Simulation summary

According to r2SCAN meta-GGA, AlBeIr₂ in No. 225 has a mass density of 14.31 g cm⁻³, an energy above the convex hull of competing phases of 23 meV per atom, a cohesive energy of 6.23 eV/atom and an electronic density of states at the Fermi level N(E_F) of 0.21 per eV per atom. According to r2SCAN meta-GGA, ZnPtCa in No. 62 has a mass density of 8.47 g cm⁻³, an energy above the convex hull of competing phases of -31 meV per atom, a cohesive energy of 3.94 eV/atom and an electronic density of states at the Fermi level N(E_F) of 0.33 per eV per atom. At the r2SCAN meta-GGA level, Ta₈Hf₁₆C₂₃F in No. 8 (spin-restricted) shows a mass density of 13.21 g cm⁻³, a cohesive energy of 8.14 eV/atom and an electronic density of states at the Fermi level N(E_F) of 0.222 per eV per atom. According to r2SCAN meta-GGA, Zr₆GaN₃ in No. 11 has a mass density of 6.84 g cm⁻³, an energy above the convex hull of competing phases of 94 meV per atom, a cohesive energy of 6.44 eV/atom and an electronic density of states at the Fermi level N(E_F) of 0.53 per eV per atom.